Calculated properties

We ran r²SCAN on an extra N atom in amorphous Ir45Ta55 (in one cell, at the highest saddle of the easiest endless path, with nearby atoms Ta 1.98, Ir 2.05, Ta 2.12, Ta 2.37 Å away) (remark: a learned potential made the glass) and found that its imaginary local-mode frequency of N with the host fixed, lowest of three is 206 1/cm, its partial-Hessian vibrational frequency (only the N atom displaced, middle of three modes) is 336 1/cm and its nitrogen vibrational wavenumber in the fixed host (highest of three modes) is 694 1/cm.